Q: What does r2SCAN+rVV10 with HSE06 band edges give for Fm-3m GeTe (111) on P2_1/c Ba2Bi2O5 (10-1)?
A: The ΔEv (film relative to the substrate) is 2.39 eV and the ΔEc (film relative to the substrate) is -0.0612 eV.

Task: estimate the r2SCAN+rVV10 with HSE06 band edges result for F-43m InP (110) on F-43m TiPtSn (110).
Answer: ΔEv (film relative to the substrate) -1.11 eV and ΔEc (film relative to the substrate) -0.937 eV

Q: What does r2SCAN+rVV10 with HSE06 band edges give for C2/m Zn2V2O7 (110) on P2_1/c ZrO2 (110)?
A: The ΔEv (film relative to the substrate) is -0.278 eV and the ΔEc (film relative to the substrate) is -2.03 eV.

Task: estimate the r2SCAN+rVV10 with HSE06 band edges result for Fm-3m CaF2 (110) on P2_13 RuSi (110).
Answer: ΔEv (film relative to the substrate) -5.35 eV and ΔEc (film relative to the substrate) 3.45 eV

Task: estimate the r2SCAN+rVV10 with HSE06 band edges result for Fd-3m Ge (110) on P3_121 BaZnO2 (01-12).
Answer: ΔEv (film relative to the substrate) 3.14 eV and ΔEc (film relative to the substrate) -0.173 eV

Q: What does r2SCAN+rVV10 with HSE06 band edges give for Pm-3m Sr3BiN (110) on F-43m InP (110)?
A: The ΔEv (film relative to the substrate) is 1.43 eV and the ΔEc (film relative to the substrate) is 0.777 eV.

Task: estimate the r2SCAN+rVV10 with HSE06 band edges result for P-3m1 MgBr2 (0001) on Fd-3m Si (111), coincidence cell 2.
Answer: ΔEv (film relative to the substrate) -2.80 eV and ΔEc (film relative to the substrate) 1.55 eV

Q: What does r2SCAN+rVV10 with HSE06 band edges give for C2/c Nb2O5(100) on P-31m SrSb2O6(10-11)?
A: The ΔEv (film relative to the substrate) is 0.432 eV and the ΔEc (film relative to the substrate) is -0.316 eV.